First-principles data

Calculations on a single Fe adatom at a B step (with a triangular microfacet) of Ag(111) with transition-state theory on r2SCAN+rVV10 (remark: this method missed its lab check on barriers) yield a rate constant k(25 °C) per path for hops along the step's lower edge of 440000 s⁻¹, a rate constant k(100 °C) per path for hops along the step's lower edge of 1e+07 s⁻¹, a rate constant k(250 °C) per path for hops along the step's lower edge of 3.6e+08 s⁻¹ and a rate constant k(400 °C) per path for hops along the step's lower edge of 2.6e+09 s⁻¹.
Calculations on an isolated W adatom at the A-type step (square microfacet) of Ir(111) with transition-state theory on r2SCAN+rVV10 (remark: this method missed its lab check on barriers) yield a rate constant k(25 °C) per path for hops along the step's lower edge of 1.3e-10 s⁻¹, a rate constant k(100 °C) per path for hops along the step's lower edge of 4.1e-06 s⁻¹, a rate constant k(250 °C) per path for hops along the step's lower edge of 0.57 s⁻¹ and a rate constant k(400 °C) per path for hops along the step's lower edge of 410 s⁻¹.
Calculations on an isolated Sb adatom at the A-type step (square microfacet) of Au(111) with transition-state theory on RPBE with r2SCAN+rVV10's prefactor (remark: the same calculation in r2SCAN+rVV10 missed its lab check on barriers) yield a rate constant k(25 °C) per path for hops along the step's lower edge of 1900 s⁻¹, a rate constant k(100 °C) per path for hops along the step's lower edge of 130000 s⁻¹, a rate constant k(250 °C) per path for hops along the step's lower edge of 1.7e+07 s⁻¹ and a rate constant k(400 °C) per path for hops along the step's lower edge of 2.5e+08 s⁻¹.
Calculations on a single In adatom at a B step (with a triangular microfacet) of Pt(111) with transition-state theory on r2SCAN+rVV10 with PBEsol's prefactor (remark: this method missed its lab check on barriers; the slab's magnetism may be an artefact) yield a rate constant k(25 °C) per path for hops along the step's lower edge of 3.3e+07 s⁻¹, a rate constant k(100 °C) per path for hops along the step's lower edge of 2.9e+08 s⁻¹, a rate constant k(250 °C) per path for hops along the step's lower edge of 3.4e+09 s⁻¹ and a rate constant k(400 °C) per path for hops along the step's lower edge of 1.3e+10 s⁻¹.
With transition-state theory on RPBE with PBEsol's prefactor, we obtain for an isolated Au adatom at the A-type step (square microfacet) of Pd(111) (remark: the same calculation in r2SCAN+rVV10 missed its lab check on barriers; the slab's magnetism may be an artefact) a rate constant k(25 °C) per path for hops along the step's lower edge of 5.6e+06 s⁻¹, a rate constant k(100 °C) per path for hops along the step's lower edge of 7.6e+07 s⁻¹, a rate constant k(250 °C) per path for hops along the step's lower edge of 1.5e+09 s⁻¹ and a rate constant k(400 °C) per path for hops along the step's lower edge of 7.6e+09 s⁻¹.
With transition-state theory on RPBE with PBEsol's prefactor, we obtain for a single Cr adatom at a B step (with a triangular microfacet) of Ru(0001) (remark: the same calculation in r2SCAN+rVV10 missed its lab check on barriers; functionals disagree on its spin) a rate constant k(25 °C) per path for hops along the step's lower edge of 5.9e+08 s⁻¹, a rate constant k(100 °C) per path for hops along the step's lower edge of 2.7e+09 s⁻¹, a rate constant k(250 °C) per path for hops along the step's lower edge of 1.5e+10 s⁻¹ and a rate constant k(400 °C) per path for hops along the step's lower edge of 4e+10 s⁻¹.
With transition-state theory on RPBE with PBEsol's prefactor, we obtain for a single Mn adatom at a B step (with a triangular microfacet) of Hf(0001) (remark: the same calculation in r2SCAN+rVV10 missed its lab check on barriers; functionals disagree on its spin; only a scale, as the barrier is under 3 kT) a rate constant k(400 °C) per path for hops along the step's lower edge of 2.8e+11 s⁻¹.
Calculations on a single Au adatom at a B step (with a triangular microfacet) of Zn(0001) with transition-state theory on PBEsol with r2SCAN+rVV10's prefactor (remark: the same calculation in r2SCAN+rVV10 missed its lab check on barriers; the adatom is metastable, as it's lower once it enters or rearranges the surface) yield a rate constant k(25 °C) per path for hops along the step's lower edge of 930000 s⁻¹, a rate constant k(100 °C) per path for hops along the step's lower edge of 1.7e+07 s⁻¹, a rate constant k(250 °C) per path for hops along the step's lower edge of 4.7e+08 s⁻¹ and a rate constant k(400 °C) per path for hops along the step's lower edge of 2.9e+09 s⁻¹.